DFT-HSE06 gives F on N's site with added H near the interface of SiO2 on the polar faces of GaN (interface 1 (SiO2 on Ga-polar GaN(0001)), 3.2 Å into the GaN) (remark: one site in one model; its depth differs with its charge; this method missed its lab check) an isotropic Ga-69 hyperfine coupling of the atom with the most spin (charge state +2) of 1648.9 MHz.